Computed values

formula & space group & method & result \\
\hline
NaAg₂SbBr₈ & P2/m, monoclinic & r2SCAN+rVV10 & closest Ag–Br contact distance 2.67 Å; closest Sb–Br contact distance 2.67 Å; closest Na–Br contact distance 2.84 Å \\
Ca2GdO3 & P-3m1 & r2SCAN & Fermi-level density of states 0.17 per eV per atom \\
KCrP₂Se₇ & C2, monoclinic & r2SCAN+rVV10 & electron density-of-states effective mass 3.1 m0; 300 K effective density of conduction-band states N_C 1.3e+20 cm^-3; energy difference from the first conduction band to the next with the same spin 0.01 eV; hole effective mass m_h* 2.0 m0; density-of-states mass m_d* for holes 3.6 m0; 300 K effective density of valence-band states N_V 1.7e+20 cm^-3 \\
FePt₃ & Cmmm, orthorhombic & r2SCAN & bare Drude plasma energy 6.42 eV; lowest of the three principal unscreened plasma energies 5.82 eV; LSPR quality factor −ε′/ε″ (λ = 633 nm) 0.56; fraction of incident sunlight absorbed by an opaque specimen 29 %; light transmittance τ_v of a 10 nm layer 17 %; spectral width of the hyperbolic regime 0.00 eV \\